{"formula": "amorphous SiO2 with 4.1 OH per nm²", "case": "band of the Si-O stretch of O bonded to Hf and Si (mixed with the symmetric Hf-O stretch of O bonded to Hf and Si; the higher in wavenumber of 2 such; one mode per cell) at the reacting site after the step O-H* + O-HfI3* → (O)2HfI2* + HI (earlier: HfI4 binds at O-H and loses I as HI), 1.5 nm² cell", "xc": "r2SCAN+rVV10", "remark": "such values missed their lab check in r2SCAN+rVV10; one small patch, and a learned potential made the glass; the product may have lower forms", "harmonic vibrational wavenumber ν̃ [cm⁻¹]": 1067, "ν̃_harm with H replaced by ²H [cm⁻¹]": 1064}